According to r2SCAN meta-GGA, Si incorporated on the Ga sublattice neighboring Al incorporated on the Ga sublattice in GaN (charge +1, Cs symmetry, local vibrational mode: the 8th highest of 9 found about its light atoms, in a phonon gap) (remark: its lab check passed, but had no case like this; further local modes may be missing) has a change in harmonic wavenumber when the defect's silicon-28 atom is replaced by silicon-30 of -2.1 cm-1.